Task: estimate the DFT-PBEsol result for ScPb2BiO6 in Fm-3m (at the lattice parameters of ScPb2TaO6).
Answer: average nearest-neighbor distance ⟨d_NN⟩ 2.188 Å and average distance from the Bi site to its 6 nearest neighbors 2.039 Å

Task: estimate the DFT-r2SCAN result for hcp Y (pressurized to 2 GPa).
Answer: average DOS within approximately ±0.2 eV of the Fermi level 1.814 states/eV per atom and avg. Fermi velocity v_F 2.848 10⁵ m/s